Computed values

- clean W(110) surface, reaction Hf(NMe2)4 → Hf(NMe2)3* + NMe2* (Hf(NMe2)4 = tetrakis(dimethylamido)hafnium) at a full inhibitor layer of ethanethiol (bound by EtSH → C2H5S* + ½ H2; 6.1 per nm²), less one molecule per cell,, cell footprint 1.48 nm²: r2SCAN+rVV10 (remark: an unconfirmed saddle) Bader charge of the reacting W atom at the transition state 0.23 e, Bader charge of the reacting Hf atom at the transition state 2.37 e, Bader charge of the reacting N atom at the transition state -1.15 e
- bare (111) facet of bixbyite-structured In2O3, etch step HBr(g) → Br (on 3 In) + H (on 1 O) (HBr splitting its H-Br bond, starting over In and O), simulation cell with a 1.78 nm² cross-section parallel to the surface: r2SCAN+rVV10 zero-point correction to the reaction energy (from the separated reactants to the product) 0.16 eV
- an O vacancy near the interface of orthorhombic Hf0.5Zr0.5O2(100) on amorphous SiO2, 0.6 Å into the amorphous SiO2 from interface 1, total charge 0, reaction: among the atoms of the O vacancy + H2, a step that breaks Zr-H, Hf-H and Si-H and forms Zr-H, Hf-H and Si-H: r2SCAN (remark: one path at one site in one model; not checked against measurements) reaction energy (final less initial state) 0.00 eV
- Si vacancy with added H near the interface of SiO2 on Si(001) (model 3), in the silicon, 3.4 Å away from interface 1: r2SCAN (remark: one site in one model; a nearby site is lower; a lower state of another sort isn't counted; includes a wider rearrangement of the stack; not checked against measurements) binding energy (positive if bound) relative to interstitial H 8.3 Å into the Si (Fermi level at the VBM of Si) 1.56 eV, binding energy (positive if bound) relative to interstitial H 8.3 Å into the Si (Fermi level at mid-gap of Si) 2.03 eV
- gas-phase silyl group transfer between MoF5 and SiH4 producing Mo(SiH3)F4 and HF: PBE0-D3(BJ)//ωB97X-D3(BJ) (remark: not checked against measurements) activation enthalpy at 298 K (from separated reactants, doublet path) 121.2 kJ/mol
- the gas-phase dissociative electron attachment e⁻ + InHI → InH + I⁻: r2SCAN-D4//ωB97X-D3(BJ) (remark: not checked against measurements) thermochemical threshold energy at 0 K -1.16 eV
- H atom transfer from adsorbed CH3CH2CH2 to the Si-terminated C54-TiSi2(111) surface, leaving CH3CH2CH*: rev-vdW-DF2 (remark: this method missed its lab check) activation barrier from the adsorbed reactant 0.88 eV
- gaseous Sb(OEt)3⁻, doublet, anion of: triethoxoantimony: ωB97X-D3(BJ) Hirshfeld charge on the Sb atom 0.26 e, least positive Hirshfeld charge on one ethoxo ligand -0.47 e, most positive Hirshfeld charge on one ethoxo ligand -0.32 e, Hirshfeld spin population on the Sb atom 0.76, lowest Hirshfeld spin population on one ethoxo ligand 0.06, highest Hirshfeld spin population on one ethoxo ligand 0.10
- dissociative attachment process e + SbOCl → O⁻ + SbCl in the gas phase: r2SCAN-D4//ωB97X-D3(BJ) (remark: not checked against measurements) thermochemical threshold energy at 0 K 3.03 eV
- amorphous InGaZnO4 of low density (4.75 g/cm³), O atom (bonded to 3 In and 1 Ga; 2.45 Å from the defect) at interstitial H (charge -1; as a hydroxyl; nearest metals Zn at 2.4 Å, In at 2.5 Å, Zn at 2.5 Å, Zn at 2.9 Å and Ga at 3.1 Å): LAK on r2SCAN geometries (remark: such values missed their lab check; a learned potential made the glass; metals trap two of the electrons, and in HSE06 such forms are almost never as stable as charge +1) quadrupole coupling C_Q of ¹⁷O 1.97 MHz
- amorphous HfO2 with 6.7 OH per nm², reaction O-H* + WCl5 → O-WCl4* + HCl, 1.19 nm² cell: ωB97M-V//r2SCAN+rVV10 (remark: not checked against measurements; one patch of a glass that a learned potential made) reaction energy (from the separated reactants to the separated products, with the surface annealed) -2.57 eV
- Si2N2O/Si(001), Si atom (bonded to 4 Si at 2.30 to 2.53 Å; 1.3 Å into the Si from the interface) in a stack: HSE06 (remark: one small model of the interface) intrinsic-atomic-orbital (IAO) charge of Si (ground state) -0.08 e